Simulation summary

When interstitial Ni in 4H-SiC (P63mc) (4H polytype, neutral, 1e20 defects/cm³, averaged over directions) is calculated with HSE06 (partly with r2SCAN force constants) + T-matrix and Boltzmann transport (remark: the same calculation in r2SCAN missed its lab check; from a small supercell, whose images affect the defect strongly), the lattice thermal conductivity reduction at 300 K is 56 % and the defect-induced thermal resistivity at 300 K is 2.7 m K/kW.